- a free-standing (100) film of 5 cation layers cut from polar orthorhombic (Pca21) ZrO2, polar axis c, bare: HSE06 on r2SCAN+rVV10 geometries (remark: not checked against measurements; it may have no barrier to the lower form; only metastable) surface energy (mean of both faces) 1.4 J/m², energy difference E − E_m (m: bulk monoclinic P21/c phase) 500.2 meV per cation, magnitude of the vacuum-level step across the film 0.01 eV
- interstitial O in amorphous In-Ga-Zn oxide (In:Ga:Zn = 2:3:1), at a site where it rests at charge 0 as a peroxide ion, with O bonded to In at 2.11 Å, In at 2.17 Å, and O bonded to In at 2.12 Å, In at 2.12 Å, Fermi level at the conduction band minimum, against ½O2: DD-PBE0 (remark: a learned potential made the glass; not checked against measurements, and a related check on crystals missed; a single hole may be bound too weakly; one site in one model; a lower form of another sort isn't counted) ΔE_f (charge -1) -0.12 eV
- InGaZnO4 (P2/m), Ag on Ga's site, Ga and Zn ordered in rows, charge +1, spin 1/2, about Cs symmetry, nucleus: O with 2 Ga at 1.89 to 1.91 Å and 1 Zn at 2.02 Å, 2.62 Å from the atom with the most spin, mean of 2 alike: hybrid DFT (HSE06) p contribution to the site's PAW-sphere spin magnetisation 0.027 electrons
- solid Hf(C11H19O4)2(OtBu)2 (C11H19O4 has SMILES CC(C)(C)OC(=O)C=C([O-])OC(C)(C)C), molecular crystal, space group P-1, 4 formula units per primitive cell, hypothetical packing copied from the Zr analogue, an ordered model of a disordered crystal: r2SCAN-D4//rev-vdW-DF2 (remark: the same calculation in rev-vdW-DF2 missed its lab check on differences between like compounds) electronic energy change on sublimation (no vibrational terms) 136.5 kJ mol⁻¹, latent heat of sublimation at 298 K, estimated by subtracting 2RT from the static energy 131.5 kJ mol⁻¹, dispersion component (D4) of the static energy of sublimation 100.2 kJ mol⁻¹
- Cu (111), bare, reaction HfCp(NMe2)3 → Hf(NMe2)3* + C5H5* (HfCp(NMe2)3 = (cyclopentadienyl)tris(dimethylamido)hafnium), 0.88 nm² cell: rev-vdW-DF2//r2SCAN+rVV10 (remark: r2SCAN+rVV10 missed its lab check on barriers; a lower path may exist; crowded by its periodic images) energy barrier with respect to the adsorbed state 1.06 eV, ΔE‡ relative to the separated reactants 0.26 eV
- gas-phase dissociative ionization e⁻ + SnH(OMe)3 → SnH(OMe)2⁺ + OCH3 + 2 e⁻: r2SCAN-D4//ωB97X-D3(BJ) (remark: not checked against measurements) E_th (thermochemical, 0 K) 10.39 eV
- amorphous porous organosilicate (SiCOH) with a 2:3 molar ratio of methyl groups to silicon (Si27C18O45H54 structural model), one Ne atom, at one cell's bottleneck, centred 2.93 Å from the nearest atom of the undisturbed glass, closest contact Ne to H 2.93 Å: r2SCAN+rVV10 (remark: not checked against measurements; the glass is a bond-switching model; what the saddle joins is unconfirmed; a lower path may be missing) permeation activation energy E_P (maximum along the most favorable pathway through the glass, measured from the free gas) -0.04 eV, E_a for diffusion (highest transition state on the easiest route through the glass vs. the most stable site) 0.09 eV, ZPE correction to the activation energy of permeation 0.00 eV
- the gas-phase dissociative electron attachment e⁻ + WCl5(OMe2) → WCl4(OMe2) + Cl⁻: PBE0-D3(BJ)//ωB97X-D3(BJ) (remark: not checked against measurements) E_th (thermochemical, 0 K) -0.75 eV
- antipolar orthorhombic (Pbca) Hf0.5Zr0.5O2 with La on 6.25% of the cation sites and Ta on 6.25% of the cation sites, stress-free, one quasi-random Hf14Zr14La2Ta2O64 cell: DFT-PBEsol (remark: not checked against measurements) energy relative to the polar orthorhombic Pca2_1 phase -13.6 meV per formula unit
- gas-phase reaction Bi(OEt)3 + NH3 → Bi(NH2)(OEt)2 + EtOH: PBE0-D3(BJ) (remark: not checked against measurements; the saddle lies below the separated products; the barrier from the reactants' complex may be much higher) apparent enthalpy barrier of the single step at 298 K, relative to infinitely separated reactants 22.6 kJ mol⁻¹, entropy of activation at 298 K and 1 bar (elementary step, from separated reactants) -162 J/(mol K)
- wurtzite GaN (P63mc), S on N's site next to interstitial N, charge 0: DFT (r2SCAN) net atomic charge from Bader analysis for one N atom 1.6 Å from the center of the defect -1.58 e, net atomic charge from Bader analysis for one Ga atom 2.1 Å from the center of the defect 1.56 e, net atomic charge from Bader analysis for one Ga atom 2.2 Å from the center of the defect 1.53 e, net atomic charge from Bader analysis for one N atom 2.7 Å from the center of the defect -1.60 e, Ga Bader charge averaged over 2 atoms located 2.7 Å from the center of the defect 1.63 e, N Bader charge averaged over 2 atoms located 3.0 Å from the center of the defect -1.60 e
- diamond-cubic Ge (Fd-3m), C on Ge's site next to N on Ge's site, at the measured lattice, charge -1, atom: Ge with 1 N at 1.94 Å and 3 Ge at 2.46 to 2.52 Å, 1.9 Å from the defect: r2SCAN ΔSCF (remark: such values missed their lab check; one k-point can split like atoms by about 0.3 eV) Ge 2p core-level shift relative to the perfect crystal 0.30 eV, Ge 2p BE shift due to initial-state effects, relative to the perfect lattice 0.16 eV, final-state term of the Ge 2p CLS (referenced to the defect-free bulk) 0.14 eV
- O interstitial in 5:1:3 (In:Ga:Zn) amorphous In-Ga-Zn oxide, at a site where it rests at charge 0 as a peroxide ion, with O bonded to Zn at 2.03 Å, In at 2.18 Å, In at 2.65 Å, and O bonded to In at 2.10 Å, In at 2.16 Å, Fermi level at the conduction band minimum, against ½O2: HISS (remark: a learned potential made the glass; not checked against measurements, and a related check on crystals missed; a single hole may be bound too weakly; one site in one model) ΔE_f (charge -1) 0.25 eV
- NH2 adsorbed on aminated monoclinic HfO2(001), with 3.8 bridging NH2 and 3.8 bridging OH per nm², coverage 0.95 per nm², intact: ωB97M-V//r2SCAN+rVV10 (remark: not checked against measurements; the surface is metastable, as it has a lower form) adsorption energy, negative when adsorption is favourable -0.85 eV
- fcc Ir(111) / 4 atomic planes of W2N (fcc metal with ordered N in half of its octahedral holes)(001) / fcc Ir(111) junction, listed from the bottom up, matched at 15:5:15 surface cells, strained by up to 2.8%, each crystal's close-packed rows turned from the last one's by 4° then 4°, the two leads aligned: DFT (r2SCAN) (remark: an idealized interface; a layer is distorted or partly rebuilt) spacing between the last plane of the lower Ir and the terminal W2N plane 2.44 angstrom, nearest-neighbor Ir-N distance (shortest) across the lower W2N/Ir interface 2.82 angstrom, nearest-neighbor Ir-W distance (shortest) across the lower W2N/Ir interface 2.45 angstrom
- EI fragmentation La(SiH3)3 + e⁻ → [SiH3]⁺ + La(SiH3)2 + 2e⁻ (gas phase): PBE0-D3(BJ)//ωB97X-D3(BJ) (remark: not checked against measurements) E_th (thermochemical, 0 K) 10.52 eV
- gas-phase dissociative electron attachment e⁻ + NMe2Pr → (CH3)2NCHCH2CH3 + H⁻, parent molecule: N,N-dimethylpropylamine: CCSD(T)//ωB97X-D3(BJ) (remark: not checked against measurements) E_th (thermochemical, 0 K) 3.20 eV
- beta-Si3N4 (P63/m), B on Si's site next to C on N's site, in its lowest form at each charge: DFT (r2SCAN) (remark: not checked against measurements) relaxation volume ΔV_rel of the +1 charge state, Fermi energy at the valence band edge -2.3 Å³, relaxation volume for q = +1, E_F at the CBM 0.0 Å³
- N2 adsorbed on the Al-terminated Al3Ti(110) surface: rev-vdW-DF2 (remark: this method missed its lab check on binding energies) harmonic Gibbs free energy of adsorption at 10 Pa and 200 °C 0.47 eV, harmonic Gibbs free energy of adsorption at 10 Pa and 300 °C 0.72 eV, harmonic Gibbs free energy of adsorption at 10 Pa and 400 °C 0.97 eV
- (0001)-oriented wurtzite AlN between shorted (110)-oriented molybdenum electrodes, 8 cation planes thick, bcc Mo strained to fit the film, abrupt single-domain model, polarized from bottom to top, with one N moved from the film's outermost layer into the electrode at the top interface, one per 42 Å², neutral cell, planes counted from the interface that the polarization points away from: r2SCAN+rVV10 (remark: not checked against measurements) mean QTAIM charge of the cations in cation plane 1 2.38 e, mean QTAIM charge of the cations in cation plane 2 2.40 e, mean QTAIM charge of the cations in cation plane 3 2.40 e, mean QTAIM charge of the cations in cation plane 4 2.40 e, mean QTAIM charge of the cations in cation plane 5 2.40 e, mean QTAIM charge of the cations in cation plane 6 2.39 e
- (2×2)-O_hcp/Ru(0001) at θ_O = 0.25, Cl atom (in Cl4Si2; bonded to Si; one of 2 alike) of reacted Si2Cl6 (split into Cl4Si2 (on O and Ru) and 2 × Cl (on Ru)), coverage 0.99 per nm²: r2SCAN+rVV10 (remark: other products may be lower) bond distance R(Cl–Si) 2.07 angstrom, Δz above the uppermost heavy atom of the adsorbate-free surface 2.6 angstrom
- gaseous GeCl3(OtBu), name: (tert-butoxy)trichlorogermane: ωB97X-D3(BJ) ZPE 3.583 eV
- perovskite compound KNbO3, (001) film at -3% biaxial strain, space group P4mm, pseudocubic axes a ≤ b, single domain at 0 K and fixed strain: DFT-PBEsol (remark: the same calculation in r2SCAN+rVV10 missed its lab check; the cell is polar, so this may be a frozen ferroelectric's response) ⟨ε_s⟩ 71.0, total (electronic + ionic) out-of-plane dielectric constant 12.0, static ε_r (E ∥ a) 101, b-axis static dielectric constant 101, static ε_r along c 12.0
- SiH2I2 on the fully Si–OH terminated 4H-SiC(0001) surface, coverage 1.02 per nm², intact: r2SCAN+rVV10 (remark: an idealized termination) net charge of the adsorbed species by Bader partitioning 0.04 e, vacuum level shift ΔE_vac due to adsorption -0.04 eV
- scandium trialuminide (Pm-3m, #221), Ge solute atom at an Al lattice site, coherent TB on (111),, a mirror twin: r2SCAN (VASP) relaxation volume at a bulk-like site far from the fault plane -0.6 Å³
- CNH adsorbed on Si-terminated C49-TiSi2(021) (axes a < c < b): optB88-vdW//rev-vdW-DF2 (remark: the same calculation in rev-vdW-DF2 missed its lab check) ΔE_form with CH4, NH3 and H2 gases as the energy reference 1.66 eV
- alpha-quartz silicon dioxide (P3_221, #154), palladium hopping between interstitial positions, path: the lowest for long-range travel along one line, charge 0: DFT (r2SCAN) (remark: not checked against measurements) activation energy for migration 0.06 eV
- aqueous hydrolysis of [GeF4-F]⁻ at its Ge–F bond with the help of HF, 3 further explicit waters, etchant at 1 mol/L, associative path: LC-ωPBE-D3(BJ)/SMD//B3LYP-D4 (remark: this method missed its lab check) largest free energy barrier at 25 °C measured from the reactants or any preceding minimum 62.5 kJ mol⁻¹, per-bond log10 TST rate (rate in s⁻¹) for 1 M etchant at T = 25 °C 1.8
- Ga-Zn-O in the amorphous phase (Ga:Zn at. ratio 1:5), metal atom (of those within 4 Å) whose 1s level changes most at interstitial H (charge +1): HSE06 ΔSCF on r2SCAN geometries (remark: not checked against measurements; a learned potential made the glass; without the cell's charged background, about 0.2 eV higher per unit of positive charge; some sites include a lasting rearrangement of the glass) Zn 2p binding energy minus its mean value in the defect-free film (averaged over 6 Zn sites) 0.18 eV, Zn 2p CLS (min. of 6 Zn sites, site BE minus average Zn BE in the defect-free film) -0.18 eV, E_b(Zn 2p, highest of 6 Zn sites) − E_b(Zn 2p, defect-free film mean) 0.68 eV
- CH2N* dissociation to HCN* + H* at the (111) surface of nickel: harmonic transition-state theory on optB88-vdW//rev-vdW-DF2 (remark: the same calculation in rev-vdW-DF2 missed its lab check on barriers) log10(k_f/s⁻¹) at 200 °C 4.5, log10(k_f/s⁻¹) at 300 °C 6.0, log10(k_f/s⁻¹) at 400 °C 7.1, log₁₀(k_−1/s⁻¹), reverse step, per site with θ = 1 for each reacting adsorbate, T = 300 °C 4.7
- wurtzite ZnO with Mg on 66.7% of the cation sites, (0001) film at +1% biaxial strain, one quasi-random Mg32Zn16O48 cell: DFT-PBEsol (remark: not checked against measurements) static relative permittivity ε_r normal to c at constant strain 6.77, clamped static relative permittivity along the c axis 8.37
- gaseous Hf(NMe2)3, name: tris(dimethylamido)hafnium: PBE0-D3(BJ)//ωB97X-D3(BJ) (remark: not checked against measurements; more diffuse functions might bind the anion more) electron affinity E(optimized neutral) − E(optimized anion) 0.10 eV, anion vertical detachment energy 0.13 eV